Computed values

ScMnGe (I4/mmm) / PBEsol / lowest optical phonon frequency at Γ (imaginary shown as negative): 136.1 1/cm